With r²SCAN+rVV10, we obtain for CdZn3S3Se (R3m) a volume of 21.5 Å³ per atom.